{"formula": "single Mo adatom on Mo(110) at +3% biaxial strain", "xc": "GGA-PBEsol", "remark": "the same calculation in r2SCAN+rVV10 missed its lab check on metal adatoms", "Eb of the adatom relative to the free atom (negative = bound) [eV]": -6.006}
{"formula": "clean TiN(100) surface", "case": "reaction MoO2Cl2 → MoO2Cl* + Cl* at a full inhibitor layer of pivalic acid (bound by tBuCOOH → C5H9O2* + ½ H2; 3.9 per nm²), 1.78 nm² cell, gas at 10 Pa", "xc": "transition-state theory on r²SCAN+rVV10", "remark": "not checked against measurements; a product has no bond to the surface, and might desorb; its electronic state is in doubt; the adsorbed precursor is ionized, so this holds only at about one per cell; the product can fall back, so it assumes a further step that takes 1 s; the reference layer relaxed to a lower form; with estimated vibrations", "log10 of the net rate per site in s⁻¹ at 250 °C, ignoring competing reactions": -20.6, "log10 of the net rate per site in s⁻¹ at 400 °C, ignoring competing reactions": -19.2, "log10 of the net rate per site in s⁻¹ at 550 °C, ignoring competing reactions": -18.3}
{"formula": "Ag-decorated Σ11 (113)[1-10] STGB of FCC Cu", "case": "substituting for Cu, 1.18 solute atoms per nm²", "xc": "r²SCAN + Landauer transport", "remark": "this method missed its lab check on pure metals' clean boundaries; may not be converged", "RA_doped − RA_clean [fΩ m²]": 0.0033, "specific resistance [fΩ m²]": 0.0683, "⟨R⟩, average electron reflection probability [%]": 7.19, "area-normalized Landauer conductance [×10¹⁵ S/m²]": 1.052}
{"formula": "low-density amorphous InGaZnO4 (4.75 g/cm³)", "case": "Zn atom (bonded to 4 O; 3.88 Å from the defect) at interstitial H (charge +1; as a hydroxyl; nearest metals Ga at 2.2 Å, Zn at 2.3 Å, Zn at 2.4 Å, In at 3.1 Å and Ga at 3.1 Å)", "xc": "r²SCAN", "remark": "such values missed their lab check; a learned potential made the glass; includes a lasting rearrangement of the glass", "nuclear quadrupole coupling constant C_Q of ⁶⁷Zn [MHz]": 27.7, "quadrupolar asymmetry parameter ηQ": 0.51}
{"formula": "amorphous oxide with a metal composition of In:Ga:Zn = 1:3:2", "case": "Ga atom (bonded to 4 O; 3.85 Å from the defect) at an O vacancy (charge 0; the missing O was bonded to 2 Ga and 1 Zn; nearest metals Ga at 1.5 Å, Ga at 1.8 Å, Zn at 2.7 Å, Ga at 3.4 Å and Zn at 3.5 Å)", "xc": "LAK on r²SCAN geometries", "remark": "such values missed their lab check; a learned potential made the glass", "C_Q (e²qQ/h) of ⁷¹Ga [MHz]": -17.7}
{"formula": "surface reaction SiOC(CH3)(CHC(CH3)(O))(ads) → acac(ads) + Si(ads) on Rh(211)", "case": "acac: acetylacetonate", "xc": "rev-vdW-DF2", "remark": "this method missed its lab check", "barrier height from the adsorbed reactant to the transition state [eV]": 0.94}
{"formula": "self-supporting (100)-cut sheet of orthorhombic HfO2 (polar space group Pmn2_1, No. 31) made up of 12 layers of cations", "case": "indexed on a 3.4 × 5.1 × 3.8 Å cell, bare", "xc": "r²SCAN+rVV10", "remark": "not checked against measurements", "average bond length d_avg of surface O coordinated to 2 metal atoms [angstrom]": 2.01, "mean QTAIM charge of surface O with 2 nearest-neighbour cations [e]": -1.29, "average bond length d_avg of surface O coordinated to 3 metal atoms [angstrom]": 2.14, "mean QTAIM charge of surface O with 3 nearest-neighbour cations [e]": -1.33}
{"formula": "hexagonal Si3N4", "sg": "#176", "case": "β-Si3N4-type structure, in tension along [10-11], other stresses relaxed", "xc": "r²SCAN", "smallest Christoffel matrix eigenvalue ρv² over all directions at 22.5% tensile strain [GPa]": 44.0}
{"formula": "the gas-phase dissociative electron attachment e⁻ + guan → CH3CHNC(N(CH3)2)NCH(CH3)2⁻ + CH3", "case": "parent molecule: the neutral radical of the N,N'-diisopropyl-2-dimethylamidoguanidinato ligand", "xc": "B2GP-PLYP-D3(BJ)//ωB97X-D3(BJ)", "remark": "not checked against measurements", "thermodynamic threshold energy at 0 K [eV]": 0.87}
{"formula": "quartz (SiO2)", "sg": "#154", "case": "H_i-F_i associate, net spin 1 μB at charge -1 and 0 μB at charge -2", "xc": "HSE", "remark": "one charge is never the lowest (negative U); the pair isn't bound at some charges; such energies were too low in their lab check", "classical (Franck-Condon) emission energy for radiative electron capture at charge -1 [eV]": 0.07, "vertical photoionization energy for electron emission from charge state -2 [eV]": 4.52, "vertical transition energy for radiative hole capture, initial charge state -2 [eV]": 3.30, "vertical photoionisation energy for hole release from charge state -1 [eV]": 7.75}
{"formula": "wurtzite AlN", "case": "Zn_i migration, path: the lowest for long-range travel within one plane, charge 0", "xc": "GGA-PBEsol", "remark": "not checked against measurements", "migration barrier [eV]": 0.41}
{"formula": "clean ruthenium (0001) surface", "case": "reaction Si(nPr)Cl3 → SiC3H7Cl* + Cl* + Cl* (in which further bonds part too; Si(nPr)Cl3 = trichloro(propyl)silane), 1.01 nm² cell", "xc": "optB88-vdW//r²SCAN+rVV10", "remark": "not checked against measurements; other bonds change too", "E(adsorbed products) − E(separated reactants), with the surface annealed [eV]": -3.47}